| formula | symmetry | method | plasma energy [eV] | RMS Fermi velocity [×10⁵ m/s] | ρλ [×10⁻¹⁶ Ω m²] | minimum plasma energy ħω_p [eV] | plasma frequency along the direction where it is highest [eV] | ρλ along the most favorable axis [×10⁻¹⁶ Ω m²] |
|---|---|---|---|---|---|---|---|---|
| Sc3Cu4Zn2 | No. 12 | DFT (r2SCAN) | 3.72 | 3.62 | 14.2 | 2.82 | 4.42 | 11.0 |
| YScPdAu | No. 38 | DFT (r2SCAN) | 3.89 | 4.51 | 15.9 | 3.16 | 4.31 | 13.2 |